alpha-Ti in P63/mmc, Ge on Ti's site by PBEsol (remark: this method missed its lab check) => lowest principal elastic dipole moment (positive sign: defect expands the lattice) -3.5 eV, second-largest principal component of the elastic dipole tensor (positive if the defect expands the lattice) -3.5 eV, largest principal value of the elastic dipole tensor (positive for lattice expansion) -2.9 eV